* La2Zn4Al3Si [P-4m2]: r²SCAN unit-cell parameter a 4.315 Å, c 10.51 Å
* ScTiP [P4/nmm], (100) surface plane, 13.0 Å film: v2-sregTM work function φ 3.83 eV
* HfNbAg [P4/nmm]: r²SCAN V/N 18.8 Å³ per atom
* NaAg5As2S8 [Pm]: M08-HX (remark: doubtful) extinction coefficient k at 589 nm 0.000
* BaYb2NiO5 [Immm], (100) surface plane, 3.7 Å film: GGA-PBEsol avg. NN distance r_NN 2.141 Å, slab thickness between the outermost nuclei 2.574 Å, shortest interatomic distance d_min 2.035 Å
* Nb3Ni5Sb5 [C2], Mo substituting for Nb (site 1 of 2), 1 in 6: r²SCAN unit-cell parameter a 13.01 Å, b 5.932 Å, c 9.217 Å, average distance from the impurity site to the 4 nearest atoms 2.441 Å, relative change in volume per atom -0.602 %
* RaCd2Sb2 [P-3m1]: r²SCAN ΔE_f -0.64 eV per atom
* Mg2NiBr6 [C2/m]: PET-OMat-S+D3(BJ) (machine-learned potential) V/N 25.2 Å³ per atom
* Mg8YAg4 [C2/m]: r²SCAN unit-cell parameter a 11.22 Å, b 9.744 Å, c 5.633 Å
* TlSbF6 [C2/m], (100) surface plane, 3.8 Å film: TASK conduction band minimum below the vacuum level 2.93 eV
* orthorhombic MgSiN2 [Pna21], Mn incorporated on the Mg sublattice, 1 in 8: TPSS (remark: doubtful: it includes the strain energy of another functional's geometry) energy of substitution 2.10 eV
* Nb4Pd9Pt3 [Cm]: optB88-vdW (remark: doubtful: it includes the strain energy of another functional's geometry) ΔE_f -0.52 eV per atom